DFT results

harmonic transition-state theory on r²SCAN+rVV10//rev-vdW-DF2 run on reaction Rh(EtCp)(CO)2* + O* → Rh(EtCp)(CO)* + CO2* on Rh(111) precovered with 7.6 O per nm², periodic surface cell of 1.57 square nanometres (remark: the same calculation in rev-vdW-DF2 missed its lab check on clean surfaces' barriers; the layer rearranges into a higher form than its reference, and a lower one may exist; the layer has a lower arrangement that the search missed; the search may have missed a lower arrangement of the layer; the slab's lower magnetic state isn't used; may be too fast, as any rise to the separated fragments isn't counted) finished: log₁₀(k1/s⁻¹), forward step, per site with θ = 1 for each adsorbed reactant, T = 200 °C = 1.7, log₁₀(k1/s⁻¹), forward step, per site with θ = 1 for each adsorbed reactant, T = 300 °C = 3.6, log₁₀(k1/s⁻¹), forward step, per site with θ = 1 for each adsorbed reactant, T = 400 °C = 4.9